Computed values

With PW91, we obtain for PbCdSe₂ (P4mm, no. 99) a calculated electronic band gap of 0.00 eV. Calculations on PbZrBa₂O₆ (P4/mmm, no. 123) with MACE-MPA-0 (machine-learned potential) yield an elastic stiffness c44 of 57.91 GPa. With SevenNet-l3i5 (machine-learned potential), we obtain for MnFe2Pt4Pd5 (Pmmm) a formation enthalpy of -0.19 eV/atom. With MEAM (force field), we obtain for MnFe2Co (C2/m) (remark: without LO-TO splitting) a maximum zone-center phonon frequency (no LO-TO splitting) of 301 1/cm.